{"compound": "FePt2Ni4", "space_group": "C2/m", "method": "DFT-PBEsol", "volume [Å3/atom]": 12}
{"compound": "Sn2Te3", "space_group": "R-3m", "system": "-1.5% equibiaxial strain in (0001)", "method": "DFT (LDA)", "volume [Å3/atom]": 30}
{"compound": "BaLaS2F", "space_group": "P4/nmm", "method": "DFT-r2SCAN", "volume [Å3/atom]": 26}
{"compound": "BaAsBS4", "space_group": "C2/m", "method": "DFT-HSE06", "volume [Å3/atom]": 26}